Computed values

RPBE gives a single Cu adatom at an Si-substituted close-packed step of Cu(100), with every second edge atom replaced by Si (remark: the same calculation in r2SCAN+rVV10 missed its lab check on barriers; the added element's arrangement is assumed) an upper-terrace diffusion barrier (hopping) of 0.520 eV, a ledge diffusion barrier, hopping at the foot of the step of 0.373 eV, a step-down diffusion barrier via the hopping mechanism, relative to the upper-edge site of 0.448 eV, an EES (hopping), descent saddle relative to terrace saddle of -0.111 eV, an Ea for step descent by exchange (initial state at the upper step edge) of 0.488 eV and an additional step-edge barrier for exchange descent, taken as descent saddle energy minus terrace saddle energy of -0.071 eV.

RPBE gives a single Rh adatom at an A step (with a square microfacet) of Ru(0001) (remark: the same calculation in r2SCAN+rVV10 missed its lab check on barriers) an upper-terrace diffusion barrier (hopping) of 0.467 eV, a ledge diffusion barrier, hopping at the foot of the step of 0.830 eV, a step-down diffusion barrier via the hopping mechanism, relative to the upper-edge site of 0.764 eV, an EES (hopping), descent saddle relative to terrace saddle of 0.327 eV, an Ea for step descent by exchange (initial state at the upper step edge) of 0.693 eV and an additional step-edge barrier for exchange descent, taken as descent saddle energy minus terrace saddle energy of 0.256 eV.